Calculated properties

Formula & Space group & Functional & Remark & E_form [eV atom⁻¹] \\
\hline
LiScTe2 & P-3m1 & DFT-LDA & doubtful: it includes the strain energy of another functional's geometry & -1.2 \\
barium zinc oxysulfide & P63mc & SevenNet-l3i5 (machine-learned potential) & - & -1.7 \\
As2SSe2 & R-3m & DFT-LDA & doubtful: it includes the strain energy of another functional's geometry & -0.2 \\
CTi3 & R-3c & mBEEF & - & -0.5 \\
CaCd2La & Fm-3m & mBEEF & - & -0.4 \\
Hf2PSe2 & R-3m & rVV10 & - & -1.2 \\
Heusler Co2MnSb & Fm-3m & TM & - & -0.3 \\
Nb5Sn2V & P-4m2 & DFT-LDA & doubtful: it includes the strain energy of another functional's geometry & -0.2 \\
ordered BaTe0.75S0.25 & Pm-3m & DFT (r2SCAN) & - & -2.1 \\
Li2ZnGeSe4 & I-42m & PET-OMat-S (machine-learned potential) & - & -0.8 \\
ordered SnS0.5Se1.5 & C2/m & PET-MAD-S 1.6+D3(BJ) (machine-learned potential) & - & -0.5 \\
ReSn4 & I4/mmm & hybrid DFT (HSE06) & - & 0.2 \\
WNi3 & P63/mmc & optB88-vdW & - & -0.1 \\
Sc3PdGa5 & P-62m & PET-OMat-S (machine-learned potential) & - & -0.7 \\
ordered Ba0.5Ca0.5 & Pmmn & hybrid DFT (HSE06) & doubtful: it includes the strain energy of another functional's geometry & 0.1 \\
Cd5Mg2Te7 & Imm2 & DFT (r2SCAN) & - & -0.7 \\